Simulation summary

crystal & space group & case & functional & result \\
\hline
tetragonal SrRu$_{2}$BGe$_{2}$ & #123 & K$_{\mathrm{Sr}}$, 1/4 substitution & optB88-vdW & mean density of states in a window of roughly ±0.4 eV centred on E$_{F}$ 0.351 states/eV per atom \\
L12 CrPt$_{3}$ & #221 & Hf$_{\mathrm{Pt}}$, 1/24 substitution & HISS & mean density of states in a window of roughly ±0.4 eV centred on E$_{F}$ 0.403 states/eV per atom; near-E$_{F}$ spin polarization 4.37 %; largest local magnetic moment (spin contribution) 3.500 μB \\
tetragonal Sc$_{3}$Ru$_{2}$Cu & #123 & - & DFT (PBEsol) & mean density of states in a window of roughly ±0.4 eV centred on E$_{F}$ 0.540 states/eV per atom \\
La2BiO2 & I4/mmm & B substituting for O, 1 in 10 & vdW-DF3-opt1 & mean density of states in a window of roughly ±0.4 eV centred on E$_{F}$ 0.233 states/eV per atom \\
tetragonal Sr$_{2}$Pt$_{4}$NiGe$_{3}$ & #115 & neutral Sr$_{\mathrm{i}}$, calculated in a cell of 30 atoms & HSE06 hybrid DFT & mean density of states in a window of roughly ±0.4 eV centred on E$_{F}$ 0.375 states/eV per atom \\
rhombohedral Ba$_{4}$La$_{3}$YTe$_{8}$ & #166 & neutral La$_{\mathrm{i}}$, calculated in a cell of 32 atoms & DFT (PBEsol) & mean density of states in a window of roughly ±0.4 eV centred on E$_{F}$ 0.552 states/eV per atom \\
Ir3Co4 & I4/mmm & - & r2SCAN+rVV10 & mean density of states in a window of roughly ±0.4 eV centred on E$_{F}$ 1.062 states/eV per atom; near-E$_{F}$ spin polarization -43.74 %; largest local magnetic moment (spin contribution) 2.114 μB \\
Ba4Pd3Cu & Pmm2 & - & HSE06 hybrid DFT & mean density of states in a window of roughly ±0.4 eV centred on E$_{F}$ 0.405 states/eV per atom \\
tetragonal CaNi$_{4}$Sn$_{2}$ & #140 & - & TASK & mean density of states in a window of roughly ±0.4 eV centred on E$_{F}$ 0.585 states/eV per atom \\
monoclinic InB$_{4}$Sb$_{5}$ & #8 & neutral V$_{\mathrm{B}}$ (site 1 of 2), calculated in a cell of 30 atoms & DFT (PBEsol) & mean density of states in a window of roughly ±0.4 eV centred on E$_{F}$ 0.170 states/eV per atom \\
tetragonal Pt & #139 & Y$_{\mathrm{Pt}}$, 1/36 substitution & HSE06 hybrid DFT & mean density of states in a window of roughly ±0.4 eV centred on E$_{F}$ 1.064 states/eV per atom \\
cubic NbO & #221 & - & r2SCAN meta-GGA & mean density of states in a window of roughly ±0.4 eV centred on E$_{F}$ 0.370 states/eV per atom \\
FeGe2 & I4/mcm & Na substituting for Ge, 1 in 16 & r2SCAN meta-GGA & mean density of states in a window of roughly ±0.4 eV centred on E$_{F}$ 0.422 states/eV per atom; near-E$_{F}$ spin polarization -13.28 %; net μ$_{spin}$ per cell 14.13 μB; largest local magnetic moment (spin contribution) 2.214 μB \\
monoclinic SnSi$_{3}$C$_{2}$Ge$_{2}$ & #6 & In$_{\mathrm{Sn}}$ (site 1 of 2), 1/4 substitution & HSE06 hybrid DFT & mean density of states in a window of roughly ±0.4 eV centred on E$_{F}$ 0.076 states/eV per atom \\
orthorhombic Sc$_{2}$Zn$_{3}$In$_{3}$ & #47 & - & HSE06 hybrid DFT & mean density of states in a window of roughly ±0.4 eV centred on E$_{F}$ 0.384 states/eV per atom; modulus of rigidity (Hill average) 45.96 GPa; Hill Young's modulus E$_{H}$ 113.9 GPa; VRH Poisson's ratio 0.239 \\
Ta13Cr3 & Amm2 & - & MVS & mean density of states in a window of roughly ±0.4 eV centred on E$_{F}$ 1.108 states/eV per atom \\